DFT results

V_O with 2 added H near the a-ZrO2/a-SiO2 interface (at a depth of 0.3 Å in amorphous ZrO2 from interface 1) was studied in DFT (r2SCAN) (remark: one site in one model; a lower structure may be missing; the passivant doesn't stay bonded at the defect; a nearby site is lower; a lower state of another sort isn't counted; an unsure charge correction; not checked against measurements), where its E_B (bound if positive) relative to 2 separate interstitial H atoms at 4.0 Å in a-SiO2, for E_F = E_VBM(a-ZrO2) equals 1.39 eV.